DFT results

The (100) face of SrAgZnSi₂ in #119 (8.5 Å film) was studied in BLYP (remark: doubtful: it includes the strain energy of another functional's geometry), where its surface energy σ equals 0.58 J/m2.